Computed values

compound & system & theory & remark & result \\
\hline
Rh(CO)$_2$(a) → Rh(CO)(a) + CO(a), RhAl(110), Al/Rh termination & - & rev-vdW-DF2 & this method missed its lab check & activation energy (E$_a$) relative to the adsorbed reactant state 0.65 eV \\
the reaction IrF5* → IrF4* + F* on Si-terminated IrSi(011) (axes b < a < c) & - & rev-vdW-DF2 & this method missed its lab check & activation energy (E$_a$) relative to the adsorbed reactant state 0.19 eV \\
SiHCl$_3$(a) → SiHCl$_2$(a) + Cl(a) on the Si-terminated (112) face of the tetragonal polymorph of WSi$_2$ & - & r²SCAN+rVV10//rev-vdW-DF2 & the same calculation in rev-vdW-DF2 missed its lab check & activation energy (E$_a$) relative to the adsorbed reactant state 0.63 eV; E$_{TS}$ relative to the gas-phase reactant 0.21 eV \\
reaction Ru(cymene)* → Ru(cyclo[C(C(CH3)2)CHCHC(CH3)CHCH])* + H* on Ru(10-11) & cymene: p-cymene & optB88-vdW//rev-vdW-DF2 & the same calculation in rev-vdW-DF2 missed its lab check & activation energy (E$_a$) relative to the adsorbed reactant state 0.84 eV \\
the reaction Ti(NH2)Br3* → TiBr3* + NH2* on N/Ti-terminated TiN(100) & - & rev-vdW-DF2 & this method missed its lab check & activation energy (E$_a$) relative to the adsorbed reactant state 1.74 eV \\
CH$_3$NH(ads) → CH$_2$NH(ads) + H(ads) on the Mo(111) surface & - & optB88-vdW//rev-vdW-DF2 & the same calculation in rev-vdW-DF2 missed its lab check & activation energy (E$_a$) relative to the adsorbed reactant state 0.74 eV \\
the reaction HF* → F* + H* on Si-terminated C54-TiSi2(111) & - & RPBE//rev-vdW-DF2 & - & activation energy (E$_a$) relative to the adsorbed reactant state 0.49 eV; E$_{TS}$ relative to the gas-phase reactant 0.43 eV \\
ligand dissociation Al(N(CH$_3$)$_2$)2F(ad) → Al(N(CH$_3$)$_2$)F(ad) + N(CH$_3$)$_2$(ad) on Al$_3$Ti(110) (Al-terminated) & - & rev-vdW-DF2 & this method missed its lab check & activation energy (E$_a$) relative to the adsorbed reactant state 0.90 eV; E$_{TS}$ relative to the gas-phase reactant -1.94 eV \\
the reaction AlH2(acac)* → AlH2* + acac* on Ir(111) & acac: acetylacetonate & RPBE//rev-vdW-DF2 & a bond is so stretched that an adsorbate may be little more than its pieces; the path may rise further; the barrier may be far too high, as the path may not begin at the reactant's lowest pose; only an estimate, as no saddle converged & activation energy (E$_a$) relative to the adsorbed reactant state 4.33 eV \\
*CH$_3$CH$_2$CH$_2$ → *CH$_3$CHCH$_2$ + *H on RuAl(100) (Al-terminated) & - & optB88-vdW//rev-vdW-DF2 & the same calculation in rev-vdW-DF2 missed its lab check & activation energy (E$_a$) relative to the adsorbed reactant state 1.03 eV \\
CCHCHCC* → CCHCHC* + C* on Rh(211) & - & r²SCAN+rVV10//rev-vdW-DF2 & the same calculation in rev-vdW-DF2 missed its lab check; the slab's lower magnetic state isn't used & activation energy (E$_a$) relative to the adsorbed reactant state 1.33 eV \\
scission of a ring bond in cyclo[C(CH$_2$CH$_3$)(O)CHCHCHCH]*, yielding CH$_3$CH$_2$C(O)CHCHCHCH*, on Co(0001) & - & rev-vdW-DF2 & this method missed its lab check & activation energy (E$_a$) relative to the adsorbed reactant state 0.40 eV \\